First-principles data

The V$_{S}$ (q = 0) defect (site 3 of 4) in a sheet of ZrHf$_2$S$_4$Se$_2$ (27-site supercell) was studied in HSE12 (remark: doubtful), where its ionisation energy equals 5.03 eV.
Within GGA-PBEsol, the Cu$_{i}$ (q = 0) defect in H$_4$MnO$_2$Cl$_2$ in C2/m (36-site supercell) (remark: not the ground state) is found to have a theoretical widest gap in the density of states around E$_F$ of 1.398 eV and a theoretical HOMO-LUMO gap of 0.053 eV.
Within r²SCAN, the V$_{Ge}$ (q = 0) defect (6-fold site) in TiZrGe$_2$O$_8$ in Cm (36-site supercell) is found to have a total magnetization of the cell of 4.001 μ_B and a max. atomic spin moment m$_s$ of 0.930 μ_B.
Within r²SCAN, the (110) surface of ZnIrMnTi in F-43m (6.3 Å slab) (remark: doubtful) is found to have a magnetization M of 0.75 μ_B/atom.